{"compound": "CuHgTeI", "space_group": "Pmma", "method": "HSE06+D3", "formation energy [eV atom⁻¹]": -0.2}